excess hydrogen atom in a-Ti₃₅Si₂₂N₄₃, avg. over cells, w/o ZPE by RPBE on rescaled r²SCAN geometries (remark: not checked against measurements; a learned potential made the glass) → solution energy E_sol at the lowest-energy site (per atom, referenced to H₂ gas) -0.18 eV
amorphous 1:3:6 indium-gallium-zinc oxide, O atom (neighbours Zn at 1.92 Å (which has 4 O), Zn at 1.94 Å (5 O), In at 2.08 Å (5 O)), defect-free quenched configuration #2, spectral broadening 1 eV, measured ZnO peak used as the energy calibration standard by LAK with a full core hole on r²SCAN geometries (remark: not checked against measurements; a learned potential made the glass) → cross section at the 1st of 2 maxima in the O K-edge NEXAFS spectrum 1.07 Mb, peak absorption cross section at the oxygen K edge (2nd peak out of 2) 0.41 Mb